Relaxed structures from a DFT study of interstitial O near the interface of SiO2 on Si0.5Ge0.5(001) strained to Si

They can include metastable forms and reference structures, such as a clean host or a free molecule. Learned potentials proposed many of the starting structures, and made any amorphous part.

A periodic cell (Ge44H6O70Si89, charge +1, net moment 1 μB), relaxed in HSE06:
209
Lattice="10.8886 0 0 0 10.8886 0 0.5626 0.159 30.5215" pbc="T T T"
O 2.9 8.131 0.142
O 8.389 2.661 0.269
Si 4.427 4.085 0.576
Si 1.73 7.051 0.564
Si 3.97 9.296 0.61
Si 1.343 1.218 0.7
Si 7.307 1.516 0.746
Si 7.555 7.319 0.738
Si 9.197 9.075 0.707
Si 9.467 3.764 0.845
Si 2.822 5.316 1.802
Ge 5.667 8.19 1.909
Ge 5.734 2.763 2.042
Si 8.34 5.476 2.009
Ge 0.181 8.206 1.956
Si 2.833 10.848 1.995
Si 8.34 10.789 2.078
Ge 0.13 2.606 2.181
Ge 4.262 6.646 3.189
Ge 4.226 1.365 3.356
Si 1.561 4.066 3.382
Ge 9.754 6.775 3.418
Si 1.541 9.517 3.422
Si 6.943 9.523 3.429
Si 7.048 4.116 3.454
Ge 9.655 1.224 3.555
Si 2.944 8.029 4.605
Si 2.902 2.759 4.802
Ge 5.591 5.399 4.816
Si 8.352 8.178 4.782
Ge 5.603 10.874 4.808
Si 8.343 2.732 4.86
Ge 0.207 5.389 4.86
Ge 0.199 10.783 4.949
Si 4.373 9.251 5.981
Ge 6.961 1.38 6.246
Ge 1.489 1.466 6.246
Si 4.199 4.094 6.229
Si 9.662 4.075 6.246
Ge 1.602 6.833 6.202
Ge 7.052 6.761 6.191
Si 9.622 9.49 6.27
O 3.27 9.902 6.967
Si 8.327 5.387 7.636
Ge 5.679 8.134 7.601
Ge 5.574 2.773 7.664
Ge 11 2.793 7.703
Si 2.876 5.432 7.655
Ge 0.171 8.194 7.658
Si 8.296 10.87 7.658
Si 2.587 0.166 7.873
Ge 9.645 6.795 9.03
Ge 4.188 6.861 9.042
Si 6.936 9.558 9.04
Ge 4.149 1.444 9.084
Ge 9.591 1.383 9.092
Si 1.532 4.119 9.069
Si 6.956 4.117 9.061
Si 1.358 9.589 9.192
Si 8.276 8.192 10.408
Si 2.857 2.812 10.511
Si 8.261 2.786 10.501
Ge 11.018 5.419 10.479
Ge 5.566 5.454 10.48
Si 2.825 8.258 10.467
Ge 5.527 10.905 10.451
Ge 10.9 10.891 10.604
Ge 1.526 1.396 11.887
Ge 6.872 1.423 11.891
Si 4.192 4.13 11.907
Si 9.634 4.099 11.893
Ge 1.523 6.817 11.863
Ge 6.979 6.838 11.876
Si 9.504 9.496 11.892
Si 4.14 9.606 11.87
Ge 10.928 8.143 13.239
Ge 5.556 8.272 13.215
Si 8.148 10.829 13.233
Ge 11.033 2.764 13.295
Si 8.314 5.441 13.303
Si 2.882 5.46 13.297
Si 2.837 10.918 13.346
Ge 5.525 2.821 13.398
Ge 9.566 1.277 14.52
Si 1.433 9.475 14.575
Si 1.557 4.111 14.671
Ge 4.242 6.891 14.654
Si 6.854 9.563 14.715
Ge 4.135 1.422 14.848
Si 6.992 4.175 14.755
Ge 9.608 6.803 14.781
Si 10.903 10.75 15.876
Si 8.341 2.685 15.984
Si 2.775 8.204 15.994
Ge 11.095 5.409 16.113
Ge 5.795 5.741 16.136
Si 8.227 8.259 16.098
Si 2.983 3.026 16.236
Ge 5.565 10.909 16.22
O 1.049 0.915 16.578
Si 10.049 3.628 17.26
Si 7.284 1.188 17.436
Si 4.206 4.625 17.367
Si 1.805 6.603 17.405
Si 3.938 9.62 17.41
Si 9.408 9.774 17.379
Si 0.775 2.021 17.73
O 2.263 2.679 17.716
Ge 6.927 7.196 17.796
O 3.046 5.661 17.907
O 8.383 10.951 17.908
H 3.02 10.56 18.107
O 4.999 3.99 18.633
H 9.621 4.025 18.611
O 6.785 2.032 18.733
O 1.088 7.234 18.714
O 9.971 8.969 18.688
Si 5.324 8.564 18.919
O 11.194 1.221 19.049
Si 6.3 3.424 19.397
O 7.526 4.492 19.42
O 9.584 6.431 19.468
Si 10.619 7.688 19.451
Si 8.009 6.034 19.669
O 5.926 9.858 19.743
O 4.772 7.528 20.065
Si 10.923 1.25 20.639
O 5.823 3.13 20.891
O 11.039 8.161 20.932
O 9.337 1.187 21.004
O 0.669 2.623 21.165
Si 5.646 10.413 21.245
O 0.711 10.794 21.249
O 4.66 0.795 21.301
O 7.752 6.325 21.252
O 3.251 2.959 21.548
Si 4.584 7.673 21.673
Si 4.713 2.346 21.758
O 7.053 10.887 21.847
O 1.6 4.975 21.906
Si 10.948 9.457 21.894
O 3.061 7.268 22.013
Si 8.603 0.26 22.125
Si 1.774 3.356 22.076
O 4.944 9.205 22.071
O 9.372 9.728 22.156
O 5.55 6.688 22.5
Si 7.04 6.107 22.696
Si 2.344 6.074 22.829
O 7.004 4.549 23.149
O 5.231 2.521 23.28
O 0.815 9.169 23.279
O 8.739 0.976 23.555
O 1.484 2.841 23.574
O 3.482 5.239 23.617
O 1.361 6.697 23.938
O 7.756 6.949 23.875
Si 6.224 3.495 24.111
H 1.941 3.241 24.318
Si 0.698 8.072 24.454
O 10.056 7.762 24.768
Si 8.107 1.208 25.01
O 7.219 2.558 24.968
Si 3.935 5.112 25.148
O 5.352 4.357 25.166
Si 8.629 7.212 25.207
O 7.22 10.797 25.441
O 2.765 4.204 25.817
O 4.064 6.566 25.823
O 1.404 8.627 25.776
O 9.346 1.436 26.021
O 8.787 5.81 26.018
O 7.991 8.35 26.173
O 5.478 8.811 26.206
H 2.889 10.6 26.335
Si 6.919 9.536 26.418
O 0.804 2.655 26.66
Si 4.579 7.649 26.905
Si 2.201 9.442 26.915
Si 10.196 2.22 27.134
Si 2.078 3.536 27.111
O 9.415 3.602 27.489
Si 9.024 5.178 27.485
O 3.296 8.402 27.547
O 3.181 2.593 27.816
O 5.355 4.126 27.897
O 6.958 10.132 27.932
O 5.438 6.811 28.007
O 1.163 9.971 28.043
O 1.668 4.723 28.116
O 5.446 1.421 28.208
O 10.237 6.012 28.196
O 7.652 5.351 28.317
O 10.384 1.171 28.364
Si 4.638 2.79 28.476
Si 6.067 5.429 28.568
Si 6.206 0.212 28.979
Si 11.072 10.758 29.05
Si 0.626 5.509 29.055
O 9.981 9.715 29.66
O 1.451 6.705 29.769
H 7.831 7.207 29.837
O 5.136 10.217 29.821
O 7.281 0.904 29.963
O 4.5 3.066 30.069
H 2.508 2.284 30.249
O 10.946 4.477 30.15
O 5.791 5.345 30.174
O 0.981 0.332 30.376

A periodic cell (Ge88H12O139Si178), relaxed in HSE06:
417
Lattice="10.8886 10.8886 0 -10.8886 10.8886 0 0.5626 0.159 30.5215" pbc="T T T"
O 2.875 8.137 0.148
O -8.007 8.156 0.141
O -2.522 2.673 0.272
O -2.496 13.545 0.267
Si 1.707 7.056 0.584
Si -6.94 9.318 0.63
Si 3.954 9.293 0.626
Si -6.477 14.979 0.592
Si 4.419 15.038 0.628
Si 1.719 17.962 0.59
Si -9.56 12.123 0.716
Si 1.341 12.089 0.704
Si -3.342 18.212 0.749
Si -1.708 19.982 0.727
Si -3.374 7.334 0.783
Si -1.729 9.089 0.751
Si -3.584 12.408 0.76
Si 7.29 12.417 0.771
Si -1.42 14.651 0.849
Si -1.45 3.78 0.86
Si 2.806 5.321 1.809
Ge -5.256 8.225 1.95
Ge 5.652 8.184 1.912
Si 2.833 16.289 1.877
Si -2.576 5.487 2.03
Ge 0.152 8.21 1.97
Si 2.829 10.846 2.008
Si -8.071 10.868 2.012
Ge -5.159 13.652 2.038
Si -2.549 16.365 2.007
Ge 0.16 19.105 1.963
Si -2.579 10.807 2.122
Si 8.319 10.803 2.094
Ge 5.714 13.666 2.054
Ge 0.104 2.621 2.183
Ge 0.141 13.499 2.17
Ge 4.256 6.639 3.199
Ge -6.672 6.772 3.321
Si 1.54 4.071 3.389
Ge -1.168 6.789 3.446
Si -9.389 9.543 3.431
Si 1.534 9.511 3.432
Si 6.924 9.521 3.436
Ge -6.666 12.27 3.366
Ge 4.213 12.261 3.369
Si 1.563 14.959 3.383
Ge -1.144 17.664 3.427
Si -3.879 4.145 3.48
Si -3.993 9.55 3.482
Si -3.842 15.002 3.455
Ge -1.219 12.125 3.564
Ge 9.618 12.147 3.569
Si 2.939 8.025 4.605
Ge -5.323 5.438 4.84
Si -8.01 8.174 4.757
Si -2.574 8.197 4.807
Ge 5.59 10.88 4.813
Si -8 13.648 4.794
Si 2.893 13.655 4.81
Ge -5.301 16.28 4.809
Ge 0.198 16.265 4.849
Si -2.555 19.064 4.782
Si -2.578 2.759 4.868
Ge 0.192 5.399 4.86
Ge 0.197 10.786 4.946
Ge -5.345 10.893 4.869
Si -2.543 13.622 4.852
Ge 0.155 21.692 4.926
Si 4.365 9.248 5.982
Ge -3.906 6.823 6.233
Ge 1.603 6.827 6.211
Si -6.729 9.516 6.218
Ge -9.337 12.263 6.229
Si -6.69 14.975 6.228
Si -1.226 14.957 6.247
Si 4.196 14.986 6.242
Ge -3.844 17.64 6.191
Ge 1.575 17.692 6.222
Si -1.222 4.071 6.252
Si -1.267 9.495 6.279
Ge -3.918 12.275 6.252
Ge 1.495 12.346 6.25
Ge 6.957 12.263 6.256
Si -1.272 20.373 6.266
O 3.237 9.864 6.966
Si -2.576 5.41 7.629
Si 2.884 5.427 7.645
Ge 5.68 8.133 7.593
Ge -5.316 8.214 7.636
Ge 0.168 8.194 7.646
Si -8.041 10.851 7.635
Si 8.303 10.863 7.648
Ge -5.306 13.662 7.649
Si -2.561 16.269 7.627
Ge 0.145 19.052 7.636
Ge 0.158 2.746 7.662
Si -2.594 10.867 7.658
Ge 0.11 13.671 7.695
Ge 5.571 13.658 7.655
Si 2.874 16.312 7.662
Si 2.591 11.044 7.868
Si 1.55 4.086 9.046
Ge -1.228 6.783 9.029
Ge 4.194 6.856 9.04
Si 6.949 9.544 9.032
Ge -6.708 12.256 9.018
Si 6.983 14.979 9.049
Ge -1.248 17.666 9.036
Si 1.509 20.411 9.038
Si -3.943 9.548 9.054
Ge 9.634 12.248 9.069
Ge -1.293 12.265 9.094
Ge 4.162 12.315 9.08
Si -3.926 14.997 9.055
Si 1.535 14.986 9.068
Ge 4.202 17.708 9.073
Si 1.362 9.582 9.187
Si 2.88 2.753 10.448
Ge 0.151 5.393 10.45
Si -2.6 8.172 10.403
Si 8.286 8.18 10.4
Ge 5.545 10.892 10.437
Ge 5.583 5.451 10.459
Si 2.826 8.251 10.454
Ge -5.336 10.9 10.45
Si 8.294 13.648 10.476
Si -2.625 13.67 10.493
Si 2.86 13.679 10.501
Ge 0.139 16.292 10.467
Ge 5.603 16.304 10.47
Si 2.841 19.104 10.463
Ge 0.14 21.732 10.468
Ge 0.018 10.885 10.591
Ge 1.537 6.793 11.85
Si 9.592 9.493 11.811
Ge -9.33 12.245 11.85
Si -1.234 4.081 11.872
Si 4.211 4.093 11.856
Ge -3.89 6.811 11.873
Si -1.37 9.485 11.882
Si -6.732 9.587 11.852
Si 4.151 9.596 11.856
Ge -3.998 12.303 11.898
Ge 1.537 12.262 11.885
Ge 6.906 12.289 11.876
Si -1.245 14.976 11.885
Si 4.211 14.994 11.891
Ge -3.895 17.711 11.871
Ge 1.534 17.678 11.867
Ge 0.167 2.731 13.247
Ge 0.054 8.127 13.219
Ge -5.324 8.251 13.194
Ge 5.562 8.258 13.191
Si -2.719 10.817 13.227
Si 8.221 10.81 13.177
Ge 0.057 19.022 13.219
Si -2.55 5.419 13.289
Si 2.905 5.422 13.259
Si -8.029 10.897 13.327
Si 2.853 10.902 13.336
Ge 0.15 13.636 13.277
Si -2.56 16.318 13.294
Si 2.905 16.32 13.286
Ge -5.357 13.703 13.381
Ge 5.544 13.686 13.376
Ge 9.603 12.147 14.503
Ge -1.301 12.15 14.52
Si 1.578 4.074 14.637
Ge 4.252 6.867 14.626
Si 1.447 9.457 14.56
Ge 4.253 17.763 14.643
Si 1.454 20.348 14.559
Si -4.022 9.543 14.693
Si 6.9 9.546 14.658
Si -3.884 15.047 14.74
Si 1.575 14.969 14.658
Si 7.01 15.039 14.733
Ge -1.261 6.788 14.767
Ge -6.739 12.297 14.834
Ge 4.154 12.296 14.837
Ge -1.262 17.683 14.766
Si 0.037 10.734 15.869
Si 10.932 10.735 15.865
Si 2.789 8.181 15.974
Si -2.535 13.561 15.972
Si 8.364 13.553 15.956
Si 2.79 19.079 15.986
Ge 0.236 5.384 16.076
Ge -5.076 5.721 16.117
Ge 5.809 5.731 16.118
Si -2.652 8.245 16.084
Si 8.24 8.249 16.08
Ge 0.231 16.283 16.087
Si 2.995 3.009 16.218
Ge -5.302 10.894 16.2
Ge 5.61 10.886 16.174
Si 2.997 13.893 16.229
O 1.076 0.892 16.585
O 1.069 11.782 16.585
Si -0.82 3.615 17.231
Si -0.823 14.509 17.241
Si 4.22 4.614 17.349
Si 1.818 6.582 17.382
Si -6.93 9.614 17.394
Si 3.975 9.606 17.368
Si -1.471 9.761 17.362
Si 9.424 9.762 17.358
Si -3.59 12.064 17.422
Si 7.307 12.061 17.408
Si 4.221 15.501 17.354
Si 1.819 17.476 17.389
Si 0.792 2.015 17.718
O 2.279 2.673 17.709
Si 0.788 12.903 17.721
O 2.278 13.554 17.717
Ge -3.955 7.183 17.783
Ge 6.937 7.189 17.782
O 3.06 5.647 17.901
O -2.487 10.944 17.902
O 8.41 10.945 17.9
O 3.062 16.538 17.901
H 3.066 10.568 18.048
H -7.844 10.556 18.095
H -1.253 4.019 18.58
O -5.879 14.865 18.619
H -1.247 14.909 18.593
O 5.009 14.87 18.63
O 1.091 7.212 18.693
O -0.91 8.957 18.677
O -4.088 12.909 18.725
O 6.799 12.911 18.703
O 1.099 18.101 18.706
O -0.903 19.846 18.673
Si -5.555 8.555 18.906
Si 5.333 8.558 18.901
O 0.323 1.232 19.051
O 0.312 12.118 19.051
O -3.348 4.479 19.419
Si -0.26 7.675 19.432
Si -4.577 14.303 19.381
Si 6.315 14.298 19.377
O -3.353 15.373 19.42
Si -0.257 18.566 19.435
O -1.297 6.42 19.472
O -1.296 17.311 19.472
Si -2.876 6.026 19.657
O -4.946 9.845 19.741
O 5.93 9.852 19.736
Si -2.874 16.919 19.659
O -6.122 7.531 20.061
O 4.771 7.531 20.058
Si 0.039 1.253 20.635
Si 0.041 12.14 20.637
O 0.166 8.155 20.914
O -5.058 14.014 20.879
O 5.846 13.993 20.875
O 0.161 19.047 20.919
O -1.544 12.082 21.014
O 9.341 12.08 21.001
O 0.671 2.62 21.18
O -3.139 6.319 21.243
Si -5.235 10.411 21.235
Si 5.647 10.411 21.233
O -10.179 10.794 21.246
O 0.713 10.791 21.243
O 0.681 13.507 21.175
O -3.131 17.208 21.248
O -6.224 11.681 21.286
O 4.654 11.678 21.296
O -7.633 13.846 21.542
O 3.265 13.86 21.528
Si -6.306 7.678 21.666
Si 4.588 7.674 21.664
Si -6.168 13.232 21.743
Si 4.723 13.232 21.741
O -3.833 10.893 21.847
O 7.051 10.896 21.837
O 1.607 4.975 21.91
Si 0.059 9.449 21.875
O 1.607 15.864 21.913
Si 0.055 20.341 21.878
O 3.066 7.268 22.013
O 3.06 18.164 22.017
Si 1.782 3.356 22.079
O -5.942 9.209 22.067
O 4.95 9.204 22.067
O -1.518 9.719 22.131
O 9.366 9.723 22.131
Si -2.281 11.144 22.122
Si 8.604 11.147 22.113
Si 1.791 14.245 22.073
O -5.341 6.692 22.494
O 5.553 6.69 22.494
Si -3.851 6.11 22.686
Si -3.845 16.998 22.692
Si 2.348 6.077 22.831
Si 2.343 16.97 22.834
O -3.892 4.553 23.146
O -3.887 15.441 23.15
O 0.802 9.165 23.269
O -5.654 13.406 23.268
O 5.229 13.412 23.267
O 0.797 20.058 23.273
O 1.503 2.846 23.581
O 3.482 5.242 23.624
O -2.14 11.838 23.563
O 8.743 11.849 23.551
O 1.522 13.723 23.573
O 3.483 16.144 23.627
O 1.36 6.701 23.936
O -3.135 6.953 23.868
O 1.346 17.591 23.933
O -3.132 17.839 23.878
Si -4.668 14.381 24.104
Si 6.218 14.383 24.104
H 1.946 3.258 24.326
H 1.968 14.133 24.319
Si 0.69 8.075 24.45
Si 0.687 18.967 24.453
O -0.838 7.758 24.769
O -0.842 18.664 24.784
Si -2.779 12.094 25.013
Si 8.107 12.095 25.004
O -3.665 13.445 24.952
O 7.221 13.446 24.95
Si 3.934 5.113 25.157
Si -2.27 7.215 25.206
O -5.545 15.231 25.165
O 5.346 15.235 25.167
Si 3.934 16.001 25.158
Si -2.271 18.111 25.218
O -3.676 10.803 25.45
O 7.211 10.802 25.436
O 2.755 4.221 25.83
O 4.076 6.569 25.821
O 1.396 8.642 25.767
O 2.757 15.094 25.813
O 4.07 17.449 25.84
O 1.407 19.526 25.766
O -2.121 5.813 26.016
O -1.545 12.333 26.026
O 9.345 12.33 26.013
O -2.109 16.711 26.031
O -2.908 8.357 26.167
O 7.968 8.361 26.177
O -5.421 8.816 26.212
O 5.458 8.827 26.223
Si -3.979 9.542 26.428
Si 6.9 9.553 26.428
H -8.005 10.604 26.351
H 2.858 10.608 26.389
O 0.796 2.667 26.664
O 0.798 13.55 26.673
Si -6.314 7.654 26.92
Si 4.567 7.654 26.916
Si -8.699 9.446 26.922
Si 2.17 9.436 26.939
Si -0.701 2.226 27.136
Si 2.072 3.541 27.124
Si -0.699 13.113 27.149
Si 2.065 14.443 27.118
O -1.49 3.606 27.481
Si -1.871 5.185 27.486
O -7.606 8.401 27.548
O 3.269 8.388 27.549
O -1.48 14.499 27.492
Si -1.873 16.076 27.5
O -7.708 13.479 27.81
O 3.171 13.517 27.835
O -3.942 10.137 27.94
O 6.933 10.175 27.93
O -5.547 15.024 27.899
O 5.354 15.04 27.926
O -5.448 6.831 28.024
O 5.429 6.818 28.014
O 1.139 20.858 28.037
O 1.663 4.716 28.141
O 1.11 9.936 28.057
O 1.648 15.649 28.094
O -0.643 6.017 28.17
O -5.443 12.318 28.216
O -0.667 16.916 28.212
O -3.234 5.37 28.328
O 5.411 12.347 28.278
O -3.251 16.242 28.32
O -0.514 12.055 28.369
O 10.374 12.062 28.359
Si -6.257 13.684 28.484
Si 4.612 13.726 28.527
Si -4.835 16.322 28.581
Si 6.071 16.341 28.599
Si -4.688 11.107 28.996
Si 6.182 11.118 29.008
Si 0.615 5.517 29.066
Si 0.151 10.747 29.074
Si 11.061 10.763 29.058
Si 0.618 16.411 29.068
O -0.955 9.731 29.694
O 9.97 9.728 29.672
O 1.438 6.712 29.775
O -5.762 10.228 29.832
O 5.12 10.207 29.825
O 1.45 17.592 29.79
H -3.064 18.11 29.845
H -3.104 7.244 29.877
O -3.605 11.796 29.968
O 7.266 11.795 29.987
O 0.012 4.497 30.148
O -6.402 13.964 30.071
O 4.434 14.052 30.104
O 0.052 15.353 30.136
H 2.507 13.123 30.225
O -5.111 16.237 30.181
O 5.804 16.269 30.202
H 2.492 2.307 30.269
O -9.9 11.234 30.365
O 0.969 11.203 30.385
